Relaxed structures from a DFT study of an ordered monolayer of the carboxylic acid C13H23F3O2 (R-COOH → RCOO* + ½ H2, R = 12,12,12-trifluorododecyl) on bare W(110)

They can include metastable forms, forms that only their symmetry keeps from distorting, and reference structures, such as a clean host or a free molecule. Many lattices were held, and may come from another functional. Learned potentials proposed many of the starting structures, and made any amorphous part.

A slab (13 C, 3 F, 22 H, 2 O and 12 W atoms), relaxed in rev-vdW-DF2 with the first 6 atoms held:
52
Lattice="0.9126 5.1624 0 -3.6504 2.5812 0 0 0 42" pbc="T T F"
W -1.825 1.291 1
W -2.738 3.872 1
W 0 3.872 1
W 0 0 3.235
W -0.913 2.581 3.235
W -1.825 5.162 3.235
W -2.727 3.883 5.471
W 0 3.873 5.505
W -0.925 6.444 5.482
W -0.897 2.57 7.616
W 0.857 5.195 7.658
W -1.861 5.13 7.825
O -1.197 3.731 9.389
O -2.504 6.529 9.408
C -0.086 4.541 9.662
H 0.123 1.766 10.856
C -0.213 5.167 11.03
H -1.16 5.73 11.048
C 0.017 0.888 11.52
H -2.676 2.922 11.458
H -0.344 4.314 11.729
C -0.248 1.332 12.961
H -1.198 1.901 12.999
H -2.62 5.667 12.993
H -1.833 4.188 13.546
H -0.418 0.435 13.59
C -2.786 4.75 13.591
C -3.078 5.132 15.043
H -0.386 3.106 15.092
H -1.823 6.897 15.117
H -3.24 4.209 15.636
H -1.016 5.416 15.637
C -1.976 5.965 15.697
H 0.417 4.279 17.214
C -2.271 6.314 17.155
H -1.929 2.918 17.257
H -2.424 5.38 17.731
H -1.129 1.431 17.775
C -2.089 1.982 17.827
C -2.41 2.311 19.285
H -3.35 2.894 19.331
H -1.115 4.04 19.475
H -1.699 6.537 19.837
H -0.355 2.511 19.938
C -1.299 3.084 19.998
C -1.652 3.354 21.463
H -2.593 3.917 21.54
F -0.335 5.352 21.587
H -1.793 2.415 22.017
C -0.613 4.146 22.203
F 0.594 3.493 22.279
F -0.981 4.434 23.478

A slab (13 C, 3 F, 22 H, 2 O and 12 W atoms), relaxed in rev-vdW-DF2 with the first 6 atoms held:
52
Lattice="0.9126 5.1624 0 -3.6504 2.5812 0 0 0 42" pbc="T T F"
W -1.825 1.291 1
W -2.738 3.872 1
W 0 3.872 1
W 0 0 3.235
W -0.913 2.581 3.235
W -1.825 5.162 3.235
W -2.738 3.872 5.454
W 0.003 3.876 5.499
W -0.916 6.448 5.499
W -0.913 2.58 7.585
W 0.001 0.017 7.752
W -1.828 5.143 7.753
O -2.561 7.541 9.833
O -2.017 5.358 9.851
C -2.3 6.451 10.454
H -2.078 3.154 12.013
C -2.323 6.491 11.956
H -1.124 1.694 12.321
H 0.361 4.35 12.259
H -2.28 5.461 12.345
C -2.094 2.181 12.537
C -2.272 2.388 14.042
H -3.25 2.878 14.22
H -1.08 4.191 14.171
H -1.423 6.567 14.548
H -0.194 2.715 14.571
C -1.172 3.221 14.699
C -1.428 3.48 16.184
H -2.405 3.989 16.3
H -0.224 5.275 16.316
H -1.53 2.513 16.715
H 0.634 3.799 16.769
C -0.341 4.317 16.861
C -0.632 4.605 18.334
H -1.606 5.127 18.419
H -0.322 1.227 18.478
H -0.758 3.647 18.878
H -3.143 2.324 18.959
C 0.449 5.436 19.026
C -0.789 0.566 20.491
H -0.827 6.293 20.55
H -3.168 4.891 20.698
H -0.059 4.778 21.025
H -2.389 3.369 21.154
C -3.341 3.929 21.215
C -0.05 1.607 22.681
H -0.991 2.168 22.76
F -2.385 6.186 22.824
H -0.192 0.663 23.228
C -2.66 4.973 23.428
F -1.452 4.32 23.491
F -3.025 5.246 24.706

A slab (13 C, 3 F, 22 H, 2 O and 12 W atoms), relaxed in rev-vdW-DF2 with the first 6 atoms held:
52
Lattice="0.9126 5.1624 0 -3.6504 2.5812 0 0 0 42" pbc="T T F"
W -1.825 1.291 1
W -2.738 3.872 1
W 0 3.872 1
W 0 0 3.235
W -0.913 2.581 3.235
W -1.825 5.162 3.235
W -2.735 3.882 5.485
W 0.002 3.874 5.506
W -0.923 6.436 5.469
W -0.961 2.616 7.636
W -2.732 7.733 7.632
W -1.801 5.209 7.826
O 0.313 2.761 9.395
O -0.315 5.024 9.441
C -0.694 3.696 9.634
H -2.536 3.746 10.713
C -1.505 3.395 10.874
H -1.551 2.294 10.961
H -0.952 5.125 12.05
C -0.977 4.026 12.17
H 0.064 3.706 12.373
H -2.947 3.842 13.018
C -1.9 3.65 13.33
H -1.84 2.557 13.506
H -1.665 5.483 14.457
C -1.646 4.39 14.643
H -0.632 4.16 15.025
H -0.053 1.642 15.266
C -2.699 4.036 15.695
H -2.66 2.947 15.896
H -2.601 5.887 16.818
C -2.577 4.796 17.015
H -1.024 2.051 17.511
H -1.593 4.592 17.479
C -0.046 1.851 17.992
H -0.024 0.759 18.179
H 0.001 3.686 19.141
C 0.02 2.593 19.326
H -2.091 2.411 19.77
H -2.661 4.968 19.819
C -1.122 2.222 20.273
H -1.094 1.131 20.466
H -1.134 4.065 21.403
C -1.075 2.979 21.6
H -3.194 2.762 22.072
H -0.107 2.805 22.099
C -2.211 2.568 22.537
H -1.253 6.654 22.77
F -2.161 4.667 23.682
C -2.199 3.296 23.861
F -3.316 3.021 24.588
F -1.121 2.983 24.622

A slab (13 C, 3 F, 22 H, 2 O and 12 W atoms), relaxed in rev-vdW-DF2 with the first 6 atoms held:
52
Lattice="0.9126 5.1624 0 -3.6504 2.5812 0 0 0 42" pbc="T T F"
W -1.825 1.291 1
W -2.738 3.872 1
W 0 3.872 1
W 0 0 3.235
W -0.913 2.581 3.235
W -1.825 5.162 3.235
W -2.737 3.873 5.454
W 0.003 3.876 5.499
W -0.916 6.449 5.499
W -0.912 2.579 7.586
W -3.634 2.588 7.748
W -1.845 5.156 7.756
O -1.571 5.027 9.849
O 0.666 5.246 9.828
C -0.442 5.091 10.45
C -0.409 4.902 11.944
H -2.83 2.511 12.087
H -0.465 3.807 12.115
H -1.335 5.32 12.374
H -0.052 1.402 12.499
C -0.072 0.302 12.62
C -2.734 7.674 14.1
H -1.495 2.674 14.233
H -2.775 6.57 14.199
H 0.023 5.473 14.632
H -2.356 4.133 14.733
C -2.385 3.026 14.791
C -2.27 2.59 16.251
H -1.396 6.645 16.305
H -0.114 2.735 16.366
H -3.154 2.948 16.815
C -0.997 3.084 16.937
H -0.963 4.191 16.896
H -0.908 1.517 18.428
C -0.875 2.625 18.39
H -2.368 5.348 18.518
H -1.76 2.969 18.961
H 0.431 4.222 19.047
C 0.396 3.115 19.084
C -3.152 5.229 20.535
H -3.197 4.123 20.57
H -0.995 5.32 20.704
H -0.387 2.998 21.099
C -1.881 5.709 21.238
H -1.823 6.81 21.184
C -1.838 5.255 22.699
F -0.38 0.308 22.788
H -1.808 4.157 22.767
H -2.733 5.584 23.25
C -0.642 5.766 23.451
F -1.548 1.966 23.614
F -0.535 5.219 24.692

A slab (26 C, 6 F, 44 H, 4 O and 28 W atoms), relaxed in rev-vdW-DF2 with the first 14 atoms held:
108
Lattice="4.563 10.3248 0 -3.6504 2.5812 0 0 0 42" pbc="T T F"
W -1.825 1.291 1
W -2.738 3.872 1
W 0 3.872 1
W -0.913 6.453 1
W 1.825 6.453 1
W 0.913 9.034 1
W 3.65 9.034 1
W 0 0 3.235
W -0.913 2.581 3.235
W -1.825 5.162 3.235
W 0.913 5.162 3.235
W 0 7.744 3.235
W 2.738 7.744 3.235
W 1.825 10.325 3.235
W -2.74 3.864 5.441
W -1.82 1.292 5.459
W 0.003 3.873 5.516
W 1.813 6.446 5.503
W -0.91 6.452 5.528
W 0.92 9.048 5.487
W 3.642 9.03 5.492
W 0.014 0.038 7.585
W -0.938 2.546 7.611
W 0.037 7.747 7.647
W -1.886 5.113 7.718
W 2.708 7.797 7.731
W 1.852 10.361 7.743
W 0.94 5.188 7.83
O -0.573 5.292 9.414
O -1.211 7.555 9.405
C -1.588 6.225 9.655
O 2.997 7.695 9.817
O 1.587 10.442 9.81
C 0.471 10.301 10.428
H -0.047 1.9 10.785
C 1.433 3.481 11.019
H -2.043 3.904 11.015
H 0.649 4.249 11.128
C 0.886 2.093 11.35
H 0.845 7.958 11.565
H -1.417 6.307 11.743
C 0.516 10.081 11.91
H -0.809 8.382 12.027
C 0.25 8.6 12.243
H 1.513 10.381 12.268
H 3.412 8.135 12.403
H -2.656 2.398 12.81
C 0.654 1.941 12.854
H 3.846 10.581 12.889
H -0.122 2.657 13.195
C -3.367 3.104 13.282
H -2.066 4.81 13.382
H 0.619 6.126 13.353
C 0.583 8.268 13.696
H 1.668 8.423 13.866
H -0.895 6.733 14.042
C 0.205 6.841 14.093
H 0.072 8.981 14.37
H 1.735 11.137 14.689
C -3.322 2.911 14.799
H 3.666 8.872 14.955
H -2.335 3.255 15.169
H 0.502 4.314 15.201
C 1.032 11.789 15.243
H -0.423 0.984 15.286
C 0.684 6.457 15.492
H 1.791 6.493 15.522
H -0.898 5.066 15.983
C 0.21 5.077 15.95
H 0.338 7.217 16.219
H 1.778 9.485 16.586
C 1.235 11.574 16.742
H 0.061 9.761 16.916
H 2.246 11.929 17.024
H 0.484 2.549 17.131
C 1.08 10.115 17.172
C 0.764 4.693 17.321
H 1.871 4.666 17.273
H 4.173 9.624 17.309
H -0.852 3.39 17.934
C 0.253 3.355 17.856
H 0.517 5.489 18.05
H 1.922 7.828 18.541
C 1.33 9.907 18.664
H 0.197 8.073 18.864
H 2.339 10.284 18.923
H -3.092 3.446 19.142
H -1.695 5.547 19.131
C 1.205 8.45 19.106
C 0.853 3.014 19.219
H 0.624 10.529 19.243
C 0.334 1.709 19.821
H -0.765 1.75 19.92
H 0.652 3.844 19.921
F 2.014 5.99 20.351
C 1.469 8.297 20.607
H 2.502 8.592 20.855
F -0.011 6.45 21.041
H -1.593 3.914 21.107
C 1.287 6.889 21.102
F 1.485 11.993 21.073
C -2.687 4.027 21.192
H 0.802 8.941 21.201
H 0.781 2.288 21.88
C -3.212 2.789 21.871
F 3.669 10.617 22.167
F 1.695 6.736 22.394
F -2.559 2.527 23.036

A slab (26 C, 6 F, 44 H, 4 O and 28 W atoms), relaxed in rev-vdW-DF2 with the first 14 atoms held:
108
Lattice="-9.1259 2.5812 0 -0.9126 -5.1624 0 0 0 42" pbc="T T F"
W -2.738 -3.872 1
W -9.126 -1.291 1
W -6.388 -1.291 1
W -3.65 -1.291 1
W -0.913 -1.291 1
W -7.301 1.291 1
W -4.563 1.291 1
W -7.301 -2.581 3.235
W -4.563 -2.581 3.235
W -1.825 -2.581 3.235
W -8.213 0 3.235
W -5.476 0 3.235
W -2.738 0 3.235
W 0 0 3.235
W -5.489 -3.858 5.491
W -2.746 -3.874 5.464
W -9.126 -1.294 5.505
W -6.402 -1.277 5.477
W -3.65 -1.289 5.485
W -0.901 -1.308 5.492
W -7.285 1.279 5.501
W -4.537 -2.566 7.61
W -2.726 0.017 7.62
W -0.012 0.002 7.599
W -7.305 -2.569 7.747
W -8.214 -0.01 7.742
W -5.449 -0.004 7.746
W -1.852 -2.58 7.764
O -7.108 -2.821 9.84
O -1.597 -2.579 9.836
O -5.544 0.19 9.822
O -8.496 0.299 9.836
C -0.5 -2.312 10.443
C -5.886 1.256 10.444
H -1.958 -0.319 11.336
C -0.612 -1.947 11.894
C -5.912 1.188 11.948
H -1.303 -4.946 11.965
H -8.053 -2.211 12.055
C -1.193 -0.53 12.106
H -6.607 0.365 12.2
H -4.918 0.841 12.288
H -1.3 -2.675 12.352
H -8.758 0.544 12.384
C -7.239 -2.679 12.638
H -6.4 -1.959 12.607
H -3.7 -3.662 13.118
H -2.715 -1.056 13.535
C -1.818 -0.408 13.501
C -3.117 -4.152 13.924
H -8.783 -1.028 14.034
H -2.199 -3.546 14.051
C -7.707 -2.888 14.079
H -7.657 1.579 14.083
H -1.119 -0.822 14.256
H -6.917 -3.381 14.678
C -8.122 -1.573 14.735
H -7.23 -0.928 14.869
H -4.796 -2.157 14.988
H -3.946 0.48 15.098
C -3.912 -4.123 15.233
C -4.218 -2.716 15.751
H -0.723 -2.391 15.856
H -9.756 -2.342 15.924
H -3.27 -2.16 15.883
H -2.432 0.487 16.009
C -8.856 -1.713 16.066
C -9.268 -0.353 16.628
H -8.223 -2.248 16.801
H -8.36 0.259 16.803
H -5.939 -3.276 16.943
H -5.859 -0.745 16.873
C -4.989 -2.721 17.074
C -5.29 -1.326 17.627
H -1.886 -3.581 17.738
H -1.939 -1.078 17.691
H -4.41 -3.291 17.828
H -4.341 -0.778 17.78
C -0.962 -2.995 17.913
C -1.318 -1.606 18.442
H -0.391 -1.01 18.54
H -9.523 -0.97 18.686
H -7.036 -1.894 18.773
H -6.865 0.645 18.76
C -6.077 -1.366 18.938
C -6.363 0.02 19.521
H -3.006 -2.162 19.686
H -5.526 -1.97 19.682
H -2.929 0.35 19.672
C -2.043 -1.628 19.786
H -5.413 0.529 19.769
C -2.276 -0.228 20.353
H -1.313 0.307 20.396
H -1.449 -2.214 20.512
H -8.22 -0.523 20.524
F -8.025 2.186 20.489
C -7.248 -0.065 20.769
C -7.535 1.269 21.402
H -6.786 -0.696 21.546
F -4.523 -3.146 21.644
H -3.924 -0.653 21.733
C -2.893 -0.265 21.753
F -7.337 -3.319 21.951
C -3.847 -4.077 22.411
H -2.312 -0.924 22.417
F -8.471 1.18 22.392
F -2.592 -3.558 22.614
F -4.465 -4.103 23.622

A slab (26 C, 6 F, 44 H, 4 O and 28 W atoms), relaxed in rev-vdW-DF2 with the first 14 atoms held:
108
Lattice="4.563 10.3248 0 -3.6504 2.5812 0 0 0 42" pbc="T T F"
W -1.825 1.291 1
W -2.738 3.872 1
W 0 3.872 1
W -0.913 6.453 1
W 1.825 6.453 1
W 0.913 9.034 1
W 3.65 9.034 1
W 0 0 3.235
W -0.913 2.581 3.235
W -1.825 5.162 3.235
W 0.913 5.162 3.235
W 0 7.744 3.235
W 2.738 7.744 3.235
W 1.825 10.325 3.235
W -1.831 1.298 5.461
W -2.733 3.875 5.511
W -0.005 3.866 5.509
W -0.91 6.451 5.459
W 1.829 6.451 5.46
W 0.919 9.041 5.505
W 3.646 9.032 5.509
W 0.913 5.188 7.606
W -0.035 7.732 7.599
W 0.925 12.889 7.606
W -0.935 2.568 7.763
W -1.793 5.185 7.774
W 2.721 7.708 7.755
W 1.826 10.347 7.764
O -2.059 5.266 9.843
O 2.415 7.911 9.813
O -0.644 2.44 9.86
O 1.862 10.085 9.868
C 2.007 8.95 10.441
C 0.48 2.527 10.466
H -2.525 2.84 11.682
H 1.976 6.66 11.791
H 0.274 7.112 11.781
C 1.65 8.788 11.897
H -0.602 0.491 11.985
C 0.532 2.333 11.953
H 0.86 9.518 12.141
C -3.247 3.416 12.292
H -2.154 5.305 12.319
C 1.248 7.351 12.251
H -0.282 2.901 12.434
H 2.537 9.082 12.492
H 1.662 5 13.518
H 2.171 11.413 13.542
C -3.016 3.145 13.779
H -0.06 5.326 13.754
C 1.198 7.095 13.755
H 0.446 11.608 13.861
H -2.015 3.523 14.068
C 0.952 5.625 14.096
C 1.445 11.99 14.147
H 2.165 7.403 14.202
H 0.428 7.728 14.237
H -0.09 1.145 14.382
H -2.015 5.815 15.32
H 2.229 9.63 15.396
H -0.082 3.507 15.645
C 1.11 5.317 15.583
C 1.674 11.71 15.631
H 0.508 9.89 15.7
H -1.877 1.732 15.922
C 0.937 3.839 15.931
H 2.117 5.645 15.911
C 1.52 10.234 15.995
H 0.391 5.921 16.17
H 0.965 12.312 16.233
H -1.938 4.042 17.181
H 2.261 7.86 17.254
C 1.174 3.548 17.412
H 0.001 1.73 17.536
C 1.737 9.951 17.48
H 0.546 8.143 17.581
H -1.459 6.47 17.691
C -2.628 4.656 17.792
H 2.753 10.284 17.772
C 1.567 8.478 17.856
H 0.478 4.156 18.022
H 1.037 10.565 18.08
H -1.798 2.325 19.136
H 2.37 6.138 19.199
C -2.36 4.413 19.276
C 1.81 8.227 19.342
H -3.519 2.591 19.46
H -1.341 4.765 19.525
H 0.645 6.405 19.506
H 2.824 8.575 19.609
C -2.506 2.954 19.704
C 1.656 6.766 19.762
H 0.608 2.462 19.877
H 1.119 8.855 19.936
F -1.197 6.879 21.028
F 2.854 10.814 20.955
C -2.244 2.797 21.205
C 1.905 6.604 21.265
H -1.211 3.088 21.45
H 2.936 6.894 21.521
F 0.418 4.761 21.681
F 0.835 11.284 21.653
C 2.136 11.716 21.705
H -2.911 3.442 21.798
C 1.716 5.198 21.761
H 1.232 7.248 21.853
F 2.547 11.566 22.997
F 2.099 5.052 23.062

A slab (26 C, 6 F, 44 H, 4 O and 28 W atoms), relaxed in rev-vdW-DF2 with the first 14 atoms held:
108
Lattice="0 7.7436 0 -6.3882 2.5812 0 0 0 42" pbc="T T F"
W -1.825 1.291 1
W -5.476 3.872 1
W -2.738 3.872 1
W 0 3.872 1
W -3.65 6.453 1
W -0.913 6.453 1
W -4.563 9.034 1
W 0 0 3.235
W -3.65 2.581 3.235
W -0.913 2.581 3.235
W -4.563 5.162 3.235
W -1.825 5.162 3.235
W -5.476 7.744 3.235
W -2.738 7.744 3.235
W -1.843 1.293 5.499
W -5.474 3.87 5.485
W -2.725 3.868 5.501
W -0.017 3.88 5.488
W -3.638 6.433 5.482
W -0.928 6.471 5.486
W -4.545 9.026 5.492
W -0.003 0.013 7.616
W -4.543 5.155 7.623
W -5.468 7.75 7.58
W -0.875 2.575 7.723
W -3.688 2.598 7.761
W -1.833 5.187 7.769
W -2.73 7.725 7.771
O -0.806 2.804 9.82
O -1.398 4.972 9.829
O -2.928 7.985 9.829
O -3.59 2.387 9.866
C -0.944 3.929 10.418
C -3.207 1.321 10.462
H -4.768 6.154 11.381
H -1.01 0.637 11.747
C -0.45 4.053 11.836
H -5.745 4.766 11.856
C -3.051 1.307 11.959
H -0.302 5.125 12.045
C -5.557 5.829 12.087
H -2.14 7.102 12.172
H -2.924 2.347 12.301
C -1.882 8.154 12.389
H -3.999 8.691 12.407
H -1.246 3.706 12.524
H -3.08 5.191 13.164
C -5.068 5.972 13.527
H -5.921 10.024 13.551
H -4.249 3.983 13.717
H -4.76 7.018 13.72
C -3.917 5.029 13.872
C -1.488 8.313 13.856
H -1.155 1.609 14.043
H -0.751 6.303 14.136
H -5.908 5.775 14.223
C -0.38 7.339 14.259
H -2.371 8.157 14.507
H -1.499 4.246 15.019
C -3.422 5.197 15.308
H -3.026 6.221 15.445
H -4.357 9.103 15.386
H -2.767 3.156 15.593
C -2.36 4.179 15.714
C -6.256 10.1 15.689
H -5.828 3.371 15.805
H -4.283 5.114 16.002
H -5.648 8.041 15.96
C -5.214 9.052 16.087
H -0.721 7.468 16.394
H -6.371 5.907 16.882
C -1.866 4.361 17.147
H -1.423 5.369 17.262
H -2.838 8.129 17.304
H -1.304 2.297 17.45
C -4.711 9.208 17.522
H -4.236 2.458 17.643
C -0.852 3.302 17.57
H -2.73 4.331 17.841
H -4.195 7.125 17.831
C -3.728 8.12 17.965
H -5.579 9.207 18.212
H -4.899 4.95 18.831
C -0.373 3.47 19.011
H -6.263 7.031 19.131
H -6.303 3.955 19.238
C -5.821 4.929 19.442
H -1.49 7.087 19.363
C -3.301 8.301 19.421
H -2.798 1.537 19.53
H -1.247 3.493 19.686
H -2.915 6.229 19.954
C -2.397 7.203 19.984
H -4.207 8.369 20.051
F -3.397 3.803 20.734
C -5.455 5.004 20.927
F -5.224 2.632 21.045
H -4.891 5.92 21.166
H -1.282 0.645 21.421
C -4.624 3.828 21.365
F -0.487 5.662 21.431
C -1.989 7.548 21.422
H -6.361 5.02 21.557
H -2.866 7.866 22.011
C -1.349 6.418 22.195
F -4.393 3.801 22.7
F -2.282 5.544 22.683
F -0.636 6.87 23.266

A slab (13 C, 3 F, 22 H, 2 O and 16 W atoms), relaxed in rev-vdW-DF2 with the first 8 atoms held:
56
Lattice="-5.4756 0 0 -0.9126 -5.1624 0 0 0 42" pbc="T T F"
W -5.476 -3.872 1
W -2.738 -3.872 1
W -3.65 -1.291 1
W -0.913 -1.291 1
W -4.563 -2.581 3.235
W -1.825 -2.581 3.235
W -2.738 0 3.235
W 0 0 3.235
W -5.474 -3.885 5.481
W -2.718 -3.864 5.463
W -3.653 -1.294 5.505
W -0.916 -1.282 5.512
W -3.622 -5.123 7.699
W -4.629 -2.615 7.664
W -1.871 -2.631 7.69
W -5.467 -0.001 7.707
O -2.468 -1.374 9.342
O -4.834 -1.299 9.37
C -3.625 -0.62 9.615
H -5.695 -3.419 10.414
C -4.478 -5.115 10.967
H -3.508 -4.588 11.027
C -5.618 -4.141 11.248
H -1.105 -4.686 11.276
H -3.546 -0.757 11.732
H -0.957 -1.581 11.918
H -4.401 -2.909 12.535
C -5.408 -3.371 12.551
H -1.987 -2.721 12.792
C -0.972 -2.275 12.78
H -5.406 -4.071 13.409
H -2.593 -4.814 13.486
C -0.737 -1.507 14.08
H -5.183 -1.092 14.075
H -2.762 -0.776 14.317
C -1.729 -0.372 14.324
H -0.77 -2.212 14.934
H -3.322 -2.921 15.092
C -2.395 -4.802 15.643
H -1.361 -4.404 15.652
H -4.413 -4.056 15.897
C -3.377 -3.662 15.913
H -1.529 -0.365 16.478
H -4.028 -1.048 16.826
C -3.122 -2.975 17.253
H -2.092 -2.571 17.27
H -5.143 -2.243 17.516
C -4.111 -1.856 17.575
H -3.157 -3.731 18.059
F -5.866 -4.385 18.511
C -3.849 -1.294 18.975
H -2.852 -0.832 19.031
C -4.841 -0.256 19.412
F -0.632 -0.769 19.56
H -3.88 -2.099 19.729
F -5.421 -4.849 20.609

A slab (13 C, 3 F, 22 H, 2 O and 16 W atoms), relaxed in rev-vdW-DF2 with the first 8 atoms held:
56
Lattice="-5.4756 0 0 -0.9126 -5.1624 0 0 0 42" pbc="T T F"
W -5.476 -3.872 1
W -2.738 -3.872 1
W -3.65 -1.291 1
W -0.913 -1.291 1
W -4.563 -2.581 3.235
W -1.825 -2.581 3.235
W -2.738 0 3.235
W 0 0 3.235
W -5.498 -3.867 5.481
W -2.755 -3.859 5.498
W -3.638 -1.305 5.497
W -0.894 -1.303 5.487
W -3.647 -5.144 7.595
W -0.91 -5.145 7.619
W -4.588 -2.572 7.777
W -1.789 -2.584 7.768
O -2.091 -2.237 9.835
O -4.318 -2.533 9.852
C -3.219 -2.231 10.442
H -4.867 -4.934 11.177
H -5.261 -0.838 11.702
C -3.29 -1.733 11.855
C -4.232 -0.517 11.949
H -2.272 -1.468 12.179
H -3.655 -2.541 12.516
H -5.876 -3.114 12.686
C -5.096 -5.031 13.33
H -1.623 -4.205 13.342
H -4.062 -4.687 13.534
C -6.057 -3.853 13.491
H -4.4 -0.627 14.107
H -1.225 -1.239 14.297
C -5.934 -3.185 14.862
H -2.452 -2.344 14.927
H -4.889 -2.843 15.007
C -1.407 -2.006 15.075
H -6.11 -3.942 15.651
H -2.967 -4.578 15.938
C -1.272 -1.371 16.458
H -3.273 -0.553 16.523
H -0.229 -1.026 16.606
C -2.234 -0.206 16.693
H -1.442 -2.144 17.232
H -3.795 -2.778 17.717
C -3.041 -4.778 18.098
H -5.052 -3.98 18.054
H -2.014 -4.41 18.275
C -4.041 -3.649 18.351
H -2.292 -0.419 18.839
F -4.762 -0.99 19.371
C -4.058 -3.233 19.824
F -0.846 -2.464 19.839
C -5.018 -2.117 20.118
H -3.064 -2.898 20.156
H -4.353 -4.083 20.463
F -4.991 -1.727 21.425

A slab (13 C, 3 F, 22 H, 2 O and 16 W atoms), relaxed in rev-vdW-DF2 with the first 8 atoms held:
56
Lattice="-5.4756 0 0 -0.9126 -5.1624 0 0 0 42" pbc="T T F"
W -5.476 -3.872 1
W -2.738 -3.872 1
W -3.65 -1.291 1
W -0.913 -1.291 1
W -4.563 -2.581 3.235
W -1.825 -2.581 3.235
W -2.738 0 3.235
W 0 0 3.235
W -5.472 -3.871 5.501
W -2.735 -3.881 5.512
W -3.651 -1.279 5.478
W -0.934 -1.298 5.466
W -3.667 -5.16 7.719
W -4.503 -2.545 7.654
W -1.779 -2.539 7.688
W -0.02 -0.037 7.69
O -4.275 -3.818 9.38
O -1.167 -3.822 9.359
C -5.46 -4.539 9.604
H -2.841 -1.302 10.322
H -5.391 -0.873 10.86
C -4.571 -0.135 10.913
C -3.242 -0.818 11.238
H -2.501 -0.048 11.52
H -5.746 -4.582 11.719
H -3.866 -2.769 11.913
H -1.287 -2.45 12.1
C -3.362 -1.877 12.333
C -2.006 -2.266 12.922
H -4.014 -1.506 13.148
H -2.189 -4.4 13.217
H -1.607 -1.405 13.49
C -2.053 -3.492 13.835
H -5.375 -3.505 14.086
H -2.947 -3.437 14.486
C -0.806 -3.642 14.709
H -5.152 -0.625 14.665
C -6.188 -4.991 15.423
H -0.785 -2.821 15.451
H -0.759 -0.052 15.932
H -4.122 -4.667 15.987
H -3.508 -1.943 16.057
C -5.046 -5.076 16.438
C -3.873 -1.343 16.914
H -4.827 -1.804 17.228
H -5.276 -4.43 17.306
H -2.171 -3.442 17.563
H -1.927 -0.939 17.797
C -2.873 -1.441 18.069
C -2.59 -2.901 18.429
H -3.519 -3.414 18.725
H -3.273 -0.913 18.953
F -5.874 -2.489 19.31
C -1.62 -3.079 19.568
F -1.358 -4.407 19.797
F -2.071 -2.548 20.734
